Simulation summary

Within r2SCAN meta-GGA, an As DB (neighbors: 2 Ga, 1 In) with H added, close to the interface between Al2O3 and In0.5Ga0.5As(110) (0.6 Å deep in In0.5Ga0.5As, from interface 1 at its top (110) face bordering Al2O3) (remark: one site in one model; one charge is only metastable; a lower structure may be missing; includes a wider rearrangement of the stack; the carrier is trapped on other atoms nearby; the same calculation in HSE06 missed its lab check) is found to have a transition level above valence band of In0.5Ga0.5As (+2/+1) of -0.45 eV.